DFT results

Within r2SCAN+rVV10//rev-vdW-DF2, the RuOF4 + Zn → RuOF3 + ZnF reaction with all species adsorbed on Ru(0001) (remark: the same calculation in rev-vdW-DF2 missed its lab check; the saddle is only one stage's, and another may be higher; DFT didn't follow the whole path; the top lies below the separated reactants or products) is found to have a barrier height from the separately adsorbed reactants of -0.01 eV. A surface Hf atom (bonded to 6 O, and to Cl of the adsorbate; 1.6 Å below the adsorbate-free surface's top heavy atom) beside the adsorbed product of the step O-H* + HfCp2Cl2 → O-Hf(C5H5)2Cl* + HCl on hydroxylated monoclinic HfO2 (-111) facet with 2.3 terminal OH and 2.3 μ-OH groups per nm² (coverage = 0.76/nm2) was studied in r2SCAN on r2SCAN+rVV10 geometries (remark: the product may have lower forms), where its initial-state Bader charge of Hf (no core hole) equals 2.66 e and its Hf Bader charge (core-hole state, incl. hole charge) equals 2.79 e. SiF3N(CH3)2* dissociation into N(CH3)2* and SiF3* on the Ni/Si-terminated NiSi(111) surface was studied in harmonic transition-state theory on RPBE//rev-vdW-DF2 (remark: the reactant is unbound in this method, so this means little), where its log10(k_f/s⁻¹) at 200 °C equals 9.2, its log10(k_f/s⁻¹) at 300 °C equals 9.7 and its log10(k_f/s⁻¹) at 400 °C equals 10.0. Within r2SCAN-D4/SMD//B3LYP-D4, the aqueous cleavage of the Si-N bond of Si(NH2)2F-NHSiH3 (a cluster model of silicon nitride) by HO2⁻ (keeping its O-O bond) (plus 3 explicit H2O, etchant conc. 1 M, proceeding associatively) (remark: this method missed its lab check; in ωB97M-V/SMD it lies below a neighboring minimum, so is no barrier from that side) is found to have a relative Gibbs energy of TS2 (hydrogen transfer, 25 °C, separated reactants as zero) of 11.8 kJ/mol. Within ωB97X-D3(BJ), the gas-phase oxidative addition Rh(EtCp) + NH3 → RhH(EtCp)(NH2) is found to have a S(TS) − S(separated reactants) at 298 K and 1 bar on the singlet spin surface of -162.4 J/(mol K) and a zero-point energy correction to the activation enthalpy from separated reactants (singlet pathway) of -2.0 kJ/mol. an isolated K⁰–Ti⁰ atom pair (most stable electronic state found within the spin-unrestricted approach) was studied in scalar-relativistic r2SCAN, where its ⟨S²⟩ value at R = 0.2 Å equals 0.78, its ⟨S²⟩ value at R = 0.25 Å equals 3.75, its ⟨S²⟩ value at R = 0.3 Å equals 3.75, its ⟨S²⟩ value at R = 0.35 Å equals 3.75, its ⟨S²⟩ value at R = 0.4 Å equals 0.76 and its ⟨S²⟩ value at R = 0.45 Å equals 0.75. The etch step (*O)Si(CH3)3 + H2O(g) → (*O)Si(CH3)2(OH) + CH4(g) (H2O replacing CH3) on α-cristobalite SiO2(101) surface with 2.4 trimethylsiloxy groups/nm² and 2.4 OH/nm² (surface unit cell of 1.63 nm²) was studied in r2SCAN+rVV10, where its product-state length of the new Si-O bond equals 1.65 Å. Within r2SCAN+rVV10, halite-type Al0.75Sc0.25N with lutetium replacing 4.17% of the host cations (relaxed lattice parameters and positions (zero stress), one Al34Sc12Lu2N48 SQS, no configurational averaging) is found to have a Q_Bader(Al), mean of 2.52 e, a Q_Bader(Sc), mean of 1.89 e, a Q_Bader(Lu), mean of 1.94 e and a Q_Bader(N), mean of -2.34 e. Within r2SCAN-D4/SMD//B3LYP-D4, NH3-facilitated water attack on cluster-modeled SiGe (Si(GeH3)(OH)2-GeH3) with Si-Ge bond rupture in an aqueous medium (plus 3 explicit H2O, etchant conc. 1 M, proceeding associatively) (remark: this method missed its lab check; ωB97M-V's barriers for Ge and SiGe are far above those from measured etch rates) is found to have a ΔG‡(25 °C, largest rise from reactants or any earlier minimum) of 53.1 kJ/mol and a log10 of the pseudo-first-order Eyring rate constant per bond in s⁻¹ at 25 °C and 1 mol/L etchant of 3.5. Within DFT-r2SCAN, an O atom (bonded to 1 In, 1 Ga and 1 Zn; 3.49 Å from the defect) at interstitial H (charge -1; as H on metal; nearest metals In at 1.8 Å, Zn at 1.8 Å, Ga at 2.8 Å, In at 2.9 Å and Zn at 3.0 Å) in amorphous multicomponent oxide with In, Ga and Zn cations in a mole ratio of 4:2:3 (remark: such values missed their lab check; a learned potential made the glass; usually not the lowest form at this charge) is found to have a ¹⁷O C_Q of 5.35 MHz and an EFG asymmetry parameter η of 0.81. An O atom (bonded to 3 In; 3.27 Å from the defect) at an O vacancy holding one H (charge -1; as H on metal; the missing O was bonded to 1 In, 1 Ga and 1 Zn; nearest metals Zn at 1.5 Å, Ga at 1.9 Å, In at 2.2 Å, Zn at 2.7 Å and In at 3.1 Å) in low-density non-crystalline InGaZnO4 (mass density 5.24 g/cm³) was studied in DFT-r2SCAN (remark: not checked against measurements; a learned potential made the glass; metals trap two of the electrons, and in HSE06 such forms are almost never as stable as charge +1; without the cell's charged background, about 0.2 eV higher per unit of positive charge; with the core hole its sign may differ), where its initial-state O 1s core-level binding energy shift relative to the O average in the defect-free film equals -0.76 eV and its initial-state ΔBE(O 1s) vs. the same atom without the defect equals -0.01 eV. Mg/Ge co-substituted wurtzite GaN with cation-site fractions of 12.5% Mg and 12.5% Ge (zero external stress, random alloy modelled by one Ga36Mg6Ge6N48 SQS, no domain walls) was studied in DFT-PBEsol (remark: not checked against measurements), where its e33 piezoelectric coefficient equals 0.83 C m⁻², its e31 piezoelectric coefficient equals -0.43 C m⁻², its e15 piezoelectric coefficient equals -0.30 C m⁻² and its e31,f equals -0.65 C m⁻². The etch step *Co + *I → CoI(g) (the Co is an adatom, and takes I from the terrace) on Co(0001) with 1.2 I/nm² on the terrace (surface unit cell of 0.84 nm²) was studied in RPBE//r2SCAN+rVV10 (remark: not checked against measurements; a higher saddle may lie on the way), where its activation barrier equals 0.13 eV and its reverse activation barrier relative to the adsorbed products equals 0.06 eV. a single Ru adatom on the Ru/Cu(100) surface alloy with 25% Ru in the top layer was studied in transition-state theory on r2SCAN+rVV10 with PBEsol's prefactor (remark: not checked against measurements; the slab's magnetism may be an artefact; the added element's arrangement is assumed; the prefactor is assumed, and may be tenfold off), where its single-path rate of place exchange between adatom and surface atom at 25 °C equals 2.1e+06 s⁻¹, its single-path rate of place exchange between adatom and surface atom at 100 °C equals 4e+07 s⁻¹, its single-path rate of place exchange between adatom and surface atom at 250 °C equals 1.1e+09 s⁻¹ and its single-path rate of place exchange between adatom and surface atom at 400 °C equals 7.3e+09 s⁻¹. Within ωB97M-V//ωB97X-D3(BJ), dissociative electron attachment to gas-phase Sc(SiH3)3 forming SiH3⁻ and Sc(SiH3)2 (remark: not checked against measurements) is found to have a 0 K thermochemical threshold energy of 0.70 eV. Within binary-encounter-Bethe (BEB) theory on Hartree-Fock orbitals with an ωB97M-V threshold, gaseous SiI2 (name: diiodosilylene) (remark: not checked against measurements) is found to have a total ionization cross section at an incident electron energy of 10 eV of 0.308 Å², a total ionization cross section at an incident electron energy of 12 eV of 1.73 Å², a total ionization cross section at an incident electron energy of 15 eV of 4.63 Å², a total ionization cross section at an incident electron energy of 20 eV of 8.32 Å², a total ionization cross section at an incident electron energy of 30 eV of 12.2 Å² and a total ionization cross section at an incident electron energy of 50 eV of 14.1 Å².